* CsKTe in No. 216, in the CsKSe lattice: HSE06@PBE calculated direct gap Eg,dir 3.537 eV